First-principles data

With LAK with a full core hole on r2SCAN geometries, we obtain for an O atom (neighbours Ga at 1.87 Å (which has 4 O), Ga at 1.89 Å (4 O), In at 2.11 Å (5 O); 2.23 Å from the defect) at an O vacancy (charge 0; the missing O was bonded to 3 Ga; nearest metals Ga at 1.5 Å, Ga at 1.6 Å, Ga at 2.3 Å, In at 3.1 Å and Ga at 3.4 Å) in a-In-Ga-O (cation ratio In:Ga = 1:5) (spectrum broadened by 1 eV, photon energies calibrated using the experimental ZnO peak) (remark: not checked against measurements; a learned potential made the glass) an O K-edge σ_abs at peak 1 of 4 of 0.95 Mb, a cross section at the 2nd of 4 maxima in the O K-edge NEXAFS of 1.01 Mb, an absolute height of the 3rd of 4 oxygen K-edge absorption peaks of 0.52 Mb and an O K-edge NEXAFS peak height (absolute cross section, 4th of 4 peaks) of 0.43 Mb.
With r2SCAN with half a core hole, we obtain for an O atom (neighbours Ga at 1.93 Å (which has 3 O), Zn at 1.96 Å (4 O), In at 2.13 Å (5 O), Zn at 2.25 Å (5 O); 3.06 Å from the defect) at an O vacancy (charge 0; the missing O was bonded to 2 Ga and 1 Zn; nearest metals Ga at 1.5 Å, Ga at 1.7 Å, Zn at 2.0 Å, Zn at 3.5 Å and Ga at 3.6 Å) in amorphous In-Ga-Zn-O (In:Ga:Zn = 1:1:2) (spectrum broadened by 1 eV, photon energies calibrated using the experimental ZnO peak) (remark: not checked against measurements; a learned potential made the glass) an O K-edge σ_abs at peak 1 of 3 of 0.83 Mb, a cross section at the 2nd of 3 maxima in the O K-edge NEXAFS of 1.16 Mb and an absolute height of the 3rd of 3 oxygen K-edge absorption peaks of 0.58 Mb.
Calculations on an O atom (neighbours Ga at 1.87 Å (which has 4 O), In at 2.02 Å (5 O), In at 2.14 Å (5 O)) in low-density a-InGaZnO₄ (ρ = 5.53 g/cm³) (quenched configuration 5, free of defects, after an energy-lowering rearrangement, broadening width 1 eV, measured ZnO peak used as the energy calibration standard) with r2SCAN with a full core hole (remark: not checked against measurements; a learned potential made the glass) yield an O K-edge σ_abs at peak 1 of 4 of 0.85 Mb, a cross section at the 2nd of 4 maxima in the O K-edge NEXAFS of 0.87 Mb, an absolute height of the 3rd of 4 oxygen K-edge absorption peaks of 0.86 Mb and an O K-edge NEXAFS peak height (absolute cross section, 4th of 4 peaks) of 0.41 Mb.
Calculations on an O atom (neighbours Ga at 2.02 Å (which has 4 O), In at 2.10 Å (5 O), Ga at 2.20 Å (5 O), In at 2.23 Å (5 O); 2.4 Å from the defect) at an O vacancy (charge 0; the missing O was bonded to 3 In and 1 Ga; nearest metals Ga at 1.8 Å, In at 2.0 Å, In at 2.0 Å, In at 2.8 Å and In at 3.6 Å) in a-In-Ga-O (cation ratio In:Ga = 1:2) (spectrum broadened by 1 eV, photon energies calibrated using the experimental ZnO peak) with r2SCAN with half a core hole (remark: not checked against measurements; a learned potential made the glass) yield an O K-edge σ_abs at peak 1 of 3 of 1.39 Mb, a cross section at the 2nd of 3 maxima in the O K-edge NEXAFS of 0.81 Mb and an absolute height of the 3rd of 3 oxygen K-edge absorption peaks of 0.47 Mb.
Calculations on an O atom (neighbours Zn at 1.91 Å (which has 4 O), Zn at 1.93 Å (4 O), Zn at 2.01 Å (4 O), Ga at 2.23 Å (5 O)) in amorphous In-Ga-Zn-O (In:Ga:Zn = 1:3:2) (quenched sample no. 5, free of defects, convolved with a 1 eV broadening function, energies calibrated on the observed peak of ZnO) with r2SCAN with a full core hole (remark: not checked against measurements; a learned potential made the glass) yield an O K-edge σ_abs at peak 1 of 2 of 1.31 Mb and a cross section at the 2nd of 2 maxima in the O K-edge NEXAFS of 0.76 Mb.
Calculations on an O atom (neighbours Ga at 1.89 Å (which has 4 O), Zn at 2.00 Å (4 O), Ga at 2.03 Å (5 O), In at 2.24 Å (6 O)) in amorphous In-Ga-Zn-O (In:Ga:Zn = 2:2:1) (quenched sample no. 7, free of defects, convolved with a 1 eV broadening function, energies calibrated on the observed peak of ZnO) with r2SCAN with half a core hole (remark: not checked against measurements; a learned potential made the glass) yield an O K-edge σ_abs at peak 1 of 3 of 1.34 Mb, a cross section at the 2nd of 3 maxima in the O K-edge NEXAFS of 1.13 Mb and an absolute height of the 3rd of 3 oxygen K-edge absorption peaks of 0.59 Mb.
With r2SCAN with a full core hole, we obtain for an O atom (of a hydroxyl; neighbours Zn at 2.01 Å (which has 4 O), Ga at 2.01 Å (5 O); H at 0.966 Å; 0.97 Å from the defect) at interstitial H (charge +1; as a hydroxyl; nearest metals Ga at 2.4 Å, Ga at 2.4 Å, Zn at 2.4 Å, Ga at 2.8 Å and Zn at 3.1 Å) in amorphous In-Ga-Zn-O (In:Ga:Zn = 1:4:1) (spectrum broadened by 1 eV, photon energies calibrated using the experimental ZnO peak) (remark: not checked against measurements; a learned potential made the glass) an O K-edge σ_abs at peak 1 of 3 of 1.73 Mb, a cross section at the 2nd of 3 maxima in the O K-edge NEXAFS of 0.63 Mb and an absolute height of the 3rd of 3 oxygen K-edge absorption peaks of 0.71 Mb.
With r2SCAN with half a core hole, we obtain for an O atom (neighbours Ga at 1.80 Å (which has 4 O), Ga at 1.81 Å (4 O); 1.99 Å from the defect) at an O vacancy (charge 0; the missing O was bonded to 2 In and 1 Ga; nearest metals In at 1.7 Å, In at 1.7 Å, Ga at 2.6 Å, Ga at 3.1 Å and Ga at 3.3 Å) in a-In-Ga-O (cation ratio In:Ga = 2:1) (spectrum broadened by 1 eV, photon energies calibrated using the experimental ZnO peak) (remark: not checked against measurements; a learned potential made the glass; it may ionize in a larger cell) an O K-edge σ_abs at peak 1 of 3 of 1.02 Mb, a cross section at the 2nd of 3 maxima in the O K-edge NEXAFS of 1.09 Mb and an absolute height of the 3rd of 3 oxygen K-edge absorption peaks of 0.55 Mb.
With r2SCAN with a full core hole, we obtain for an O atom (neighbours Ga at 1.92 Å (which has 5 O), Zn at 1.93 Å (4 O), Zn at 1.94 Å (4 O)) in a-Ga-Zn-O (cation ratio Ga:Zn = 1:2) (quenched sample no. 2, free of defects, convolved with a 1 eV broadening function, energies calibrated on the observed peak of ZnO) (remark: not checked against measurements; a learned potential made the glass) an O K-edge σ_abs at peak 1 of 3 of 1.05 Mb, a cross section at the 2nd of 3 maxima in the O K-edge NEXAFS of 0.69 Mb and an absolute height of the 3rd of 3 oxygen K-edge absorption peaks of 0.51 Mb.
Calculations on an O atom (neighbours Zn at 1.91 Å (which has 3 O), Zn at 1.98 Å (4 O), Zn at 2.05 Å (4 O), In at 2.27 Å (5 O); 1.65 Å from the defect) at an O vacancy (charge +2; the missing O was bonded to 4 Zn; nearest metals Zn at 1.9 Å, Zn at 2.2 Å, Zn at 2.5 Å, Zn at 2.5 Å and Zn at 3.3 Å) in a-In-Zn-O (cation ratio In:Zn = 1:5) (spectrum broadened by 1 eV, photon energies calibrated using the experimental ZnO peak) with r2SCAN with a full core hole (remark: not checked against measurements; a learned potential made the glass) yield an O K-edge σ_abs at peak 1 of 4 of 1.20 Mb, a cross section at the 2nd of 4 maxima in the O K-edge NEXAFS of 0.69 Mb, an absolute height of the 3rd of 4 oxygen K-edge absorption peaks of 0.44 Mb and an O K-edge NEXAFS peak height (absolute cross section, 4th of 4 peaks) of 0.46 Mb.
Calculations on the mean spectrum of 8 random O atoms in a-In-Zn-O (cation ratio In:Zn = 1:2) (quenched sample no. 4, free of defects, convolved with a 1 eV broadening function, energies calibrated on the observed peak of ZnO) with r2SCAN with half a core hole (remark: not checked against measurements; a learned potential made the glass) yield a height of the only peak in the O K-edge absorption cross-section of 0.95 Mb.
With LAK with a full core hole on r2SCAN geometries, we obtain for an O atom (neighbours In at 2.08 Å (which has 5 O), In at 2.16 Å (5 O), In at 2.23 Å (5 O), In at 2.24 Å (4 O); 2.61 Å from the defect) at an O vacancy (charge 0; the missing O was bonded to 4 In; nearest metals In at 1.7 Å, In at 2.0 Å, In at 2.3 Å, In at 2.7 Å and In at 3.4 Å) in amorphous In₂O₃ (spectrum broadened by 1 eV, photon energies calibrated using the experimental ZnO peak) (remark: not checked against measurements; a learned potential made the glass) an O K-edge σ_abs at peak 1 of 4 of 1.25 Mb, a cross section at the 2nd of 4 maxima in the O K-edge NEXAFS of 0.50 Mb, an absolute height of the 3rd of 4 oxygen K-edge absorption peaks of 0.68 Mb and an O K-edge NEXAFS peak height (absolute cross section, 4th of 4 peaks) of 0.41 Mb.
With LAK with a full core hole on r2SCAN geometries, we obtain for an O atom (neighbours Zn at 1.98 Å (which has 4 O), Zn at 1.99 Å (5 O), In at 2.12 Å (6 O), In at 2.26 Å (5 O)) in amorphous In-Ga-Zn oxide (In:Ga:Zn = 3:1:2) (defect-free, quenched sample 6, 1 eV broadening, energy scale calibrated to ZnO's measured peak) (remark: not checked against measurements; a learned potential made the glass) an O K-edge σ_abs at peak 1 of 3 of 1.14 Mb, a cross section at the 2nd of 3 maxima in the O K-edge NEXAFS of 0.72 Mb and an absolute height of the 3rd of 3 oxygen K-edge absorption peaks of 0.35 Mb.
With LAK with a full core hole on r2SCAN geometries, we obtain for an O atom (neighbours Ga at 1.82 Å (which has 4 O), Ga at 1.88 Å (4 O), In at 2.23 Å (6 O); 1.76 Å from the defect) at an O vacancy (charge +2; the missing O was bonded to 1 In and 2 Ga; nearest metals Ga at 1.9 Å, Ga at 2.3 Å, In at 2.5 Å, In at 3.0 Å and Ga at 3.2 Å) in amorphous In-Ga-Zn oxide (In:Ga:Zn = 2:3:1) (1 eV broadening, energy scale calibrated to ZnO's measured peak) (remark: not checked against measurements; a learned potential made the glass) an O K-edge σ_abs at peak 1 of 4 of 1.31 Mb, a cross section at the 2nd of 4 maxima in the O K-edge NEXAFS of 0.65 Mb, an absolute height of the 3rd of 4 oxygen K-edge absorption peaks of 0.59 Mb and an O K-edge NEXAFS peak height (absolute cross section, 4th of 4 peaks) of 0.36 Mb.
Calculations on an O atom (neighbours Ga at 1.90 Å (which has 4 O), Ga at 1.95 Å (5 O), In at 2.07 Å (6 O)) in amorphous In-Ga-Zn-O (In:Ga:Zn = 3:2:1) (quenched sample no. 3, free of defects, convolved with a 1 eV broadening function, energies calibrated on the observed peak of ZnO) with r2SCAN with half a core hole (remark: not checked against measurements; a learned potential made the glass) yield an O K-edge σ_abs at peak 1 of 4 of 0.87 Mb, a cross section at the 2nd of 4 maxima in the O K-edge NEXAFS of 0.98 Mb, an absolute height of the 3rd of 4 oxygen K-edge absorption peaks of 0.97 Mb and an O K-edge NEXAFS peak height (absolute cross section, 4th of 4 peaks) of 0.64 Mb.
Calculations on an O atom (neighbours Ga at 1.88 Å (which has 5 O), Zn at 1.91 Å (4 O), Zn at 1.98 Å (5 O), Zn at 2.34 Å (5 O)) in a-Ga-Zn-O (cation ratio Ga:Zn = 1:1) (quenched sample no. 4, free of defects, convolved with a 1 eV broadening function, energies calibrated on the observed peak of ZnO) with r2SCAN with half a core hole (remark: not checked against measurements; a learned potential made the glass) yield an O K-edge σ_abs at peak 1 of 3 of 1.10 Mb, a cross section at the 2nd of 3 maxima in the O K-edge NEXAFS of 1.09 Mb and an absolute height of the 3rd of 3 oxygen K-edge absorption peaks of 0.73 Mb.
With r2SCAN with a full core hole, we obtain for an O atom (neighbours Zn at 1.94 Å (which has 3 O), Zn at 1.97 Å (3 O), Zn at 2.01 Å (4 O), Zn at 2.06 Å (4 O); 3.24 Å from the defect) at an O vacancy (charge 0; the missing O was bonded to 2 In and 2 Zn; nearest metals In at 1.3 Å, Zn at 2.1 Å, In at 2.4 Å, Zn at 3.1 Å and Zn at 3.1 Å) in amorphous In-Ga-Zn-O (In:Ga:Zn = 2:1:3) (spectrum broadened by 1 eV, photon energies calibrated using the experimental ZnO peak) (remark: not checked against measurements; a learned potential made the glass) an O K-edge σ_abs at peak 1 of 4 of 0.87 Mb, a cross section at the 2nd of 4 maxima in the O K-edge NEXAFS of 1.12 Mb, an absolute height of the 3rd of 4 oxygen K-edge absorption peaks of 0.85 Mb and an O K-edge NEXAFS peak height (absolute cross section, 4th of 4 peaks) of 0.52 Mb.
Calculations on an O atom (neighbours In at 2.15 Å (which has 5 O), In at 2.23 Å (5 O), In at 2.29 Å (6 O), In at 2.33 Å (5 O)) in amorphous In-Ga-Zn-O (In:Ga:Zn = 10:1:1) (quenched sample no. 6, free of defects, convolved with a 1 eV broadening function, energies calibrated on the observed peak of ZnO) with LAK with a full core hole on r2SCAN geometries (remark: not checked against measurements; a learned potential made the glass) yield an O K-edge σ_abs at peak 1 of 2 of 1.17 Mb and a cross section at the 2nd of 2 maxima in the O K-edge NEXAFS of 0.89 Mb.
Calculations on an O atom (neighbours Ga at 1.81 Å (which has 4 O), Zn at 1.95 Å (4 O), In at 2.04 Å (5 O)) in amorphous In-Ga-Zn-O (In:Ga:Zn = 2:1:1) (quenched sample no. 5, free of defects, convolved with a 1 eV broadening function, energies calibrated on the observed peak of ZnO) with LAK with a full core hole on r2SCAN geometries (remark: not checked against measurements; a learned potential made the glass) yield an O K-edge σ_abs at peak 1 of 4 of 0.75 Mb, a cross section at the 2nd of 4 maxima in the O K-edge NEXAFS of 0.91 Mb, an absolute height of the 3rd of 4 oxygen K-edge absorption peaks of 0.74 Mb and an O K-edge NEXAFS peak height (absolute cross section, 4th of 4 peaks) of 0.55 Mb.
With LAK with a full core hole on r2SCAN geometries, we obtain for an O atom (neighbours Ga at 1.88 Å (which has 4 O), In at 2.06 Å (5 O), In at 2.30 Å (6 O); 2.24 Å from the defect) at an O vacancy (charge +2; the missing O was bonded to 2 In and 1 Ga; nearest metals Ga at 2.0 Å, In at 2.2 Å, In at 2.5 Å, Ga at 3.3 Å and Zn at 3.6 Å) in amorphous In-Ga-Zn oxide (In:Ga:Zn = 2:1:2) (1 eV broadening, energy scale calibrated to ZnO's measured peak) (remark: not checked against measurements; a learned potential made the glass; includes a lasting rearrangement of the glass) an O K-edge σ_abs at peak 1 of 4 of 0.81 Mb, a cross section at the 2nd of 4 maxima in the O K-edge NEXAFS of 0.72 Mb, an absolute height of the 3rd of 4 oxygen K-edge absorption peaks of 0.53 Mb and an O K-edge NEXAFS peak height (absolute cross section, 4th of 4 peaks) of 0.35 Mb.
Calculations on an O atom (neighbours Ga at 1.83 Å (which has 4 O), Zn at 2.00 Å (4 O), Zn at 2.01 Å (4 O), Zn at 2.30 Å (5 O)) in a-Ga-Zn-O (cation ratio Ga:Zn = 1:5) (quenched sample no. 1, free of defects, convolved with a 1 eV broadening function, energies calibrated on the observed peak of ZnO) with r2SCAN with half a core hole (remark: not checked against measurements; a learned potential made the glass) yield an O K-edge σ_abs at peak 1 of 2 of 1.30 Mb and a cross section at the 2nd of 2 maxima in the O K-edge NEXAFS of 1.04 Mb.
Calculations on an O atom (neighbours Ga at 1.94 Å (which has 5 O), Zn at 2.04 Å (4 O), Zn at 2.19 Å (4 O), Zn at 2.22 Å (5 O)) in amorphous In-Ga-Zn-O (In:Ga:Zn = 1:3:6) (quenched sample no. 5, free of defects, convolved with a 1 eV broadening function, energies calibrated on the observed peak of ZnO) with r2SCAN with half a core hole (remark: not checked against measurements; a learned potential made the glass) yield an O K-edge σ_abs at peak 1 of 3 of 1.35 Mb, a cross section at the 2nd of 3 maxima in the O K-edge NEXAFS of 0.95 Mb and an absolute height of the 3rd of 3 oxygen K-edge absorption peaks of 0.55 Mb.
Calculations on an O atom (neighbours Ga at 1.88 Å (which has 4 O), In at 2.20 Å (5 O), In at 2.22 Å (6 O), In at 2.32 Å (6 O)) in amorphous In-Ga-Zn-O (In:Ga:Zn = 4:1:1) (quenched sample no. 7, free of defects, convolved with a 1 eV broadening function, energies calibrated on the observed peak of ZnO) with LAK with a full core hole on r2SCAN geometries (remark: not checked against measurements; a learned potential made the glass) yield an O K-edge σ_abs at peak 1 of 3 of 1.22 Mb, a cross section at the 2nd of 3 maxima in the O K-edge NEXAFS of 0.87 Mb and an absolute height of the 3rd of 3 oxygen K-edge absorption peaks of 0.66 Mb.
With r2SCAN with a full core hole, we obtain for an O atom (neighbours Ga at 1.85 Å (which has 4 O), Ga at 1.87 Å (4 O), In at 2.12 Å (5 O); 2.42 Å from the defect) at an O vacancy (charge +2; the missing O was bonded to 2 In and 1 Ga; nearest metals Ga at 2.1 Å, In at 2.2 Å, In at 2.3 Å, In at 3.2 Å and Zn at 3.3 Å) in amorphous In-Ga-Zn-O (In:Ga:Zn = 3:1:1) (spectrum broadened by 1 eV, photon energies calibrated using the experimental ZnO peak) (remark: not checked against measurements; a learned potential made the glass; includes a lasting rearrangement of the glass) a height of the only peak in the O K-edge absorption cross-section of 1.12 Mb.
With LAK with a full core hole on r2SCAN geometries, we obtain for an O atom (neighbours Ga at 1.98 Å (which has 5 O), Ga at 2.03 Å (5 O), In at 2.22 Å (6 O), In at 2.24 Å (6 O)) in a-In-Ga-O (cation ratio In:Ga = 3:1) (quenched sample no. 7, free of defects, convolved with a 1 eV broadening function, energies calibrated on the observed peak of ZnO) (remark: not checked against measurements; a learned potential made the glass) an O K-edge σ_abs at peak 1 of 3 of 1.13 Mb, a cross section at the 2nd of 3 maxima in the O K-edge NEXAFS of 0.90 Mb and an absolute height of the 3rd of 3 oxygen K-edge absorption peaks of 0.64 Mb.
Calculations on an O atom (neighbours Zn at 2.01 Å (which has 4 O), In at 2.04 Å (6 O), Zn at 2.07 Å (4 O), In at 2.11 Å (6 O)) in amorphous In-Zn oxide (In:Zn = 5:1) (defect-free, quenched sample 6, 1 eV broadening, energy scale calibrated to ZnO's measured peak) with LAK with a full core hole on r2SCAN geometries (remark: not checked against measurements; a learned potential made the glass) yield an O K-edge σ_abs at peak 1 of 3 of 0.80 Mb, a cross section at the 2nd of 3 maxima in the O K-edge NEXAFS of 0.79 Mb and an absolute height of the 3rd of 3 oxygen K-edge absorption peaks of 0.82 Mb.